Simulation summary

Pd₈Al (space group I4/mmm), P = 6 GPa by HSE06 => density of states within about 0.2 eV of the Fermi energy 0.686 states/eV per atom